Computed values

When the bound vacancy–oxygen pair in rhenium (Re) [P63/mmc] (vacancies in thermal equilibrium, H2O and H2 partial pressures of 1 bar each, neglecting compound formation) is calculated with PBEsol on rescaled r²SCAN geometries (remark: not checked against measurements), the log₁₀ ceq (dissolved O atoms per host atom, T = 100 °C) is -52.6, the log₁₀ ceq (dissolved O atoms per host atom, T = 400 °C) is -30.0 and the log₁₀ ceq (dissolved O atoms per host atom, T = 800 °C) is -19.4.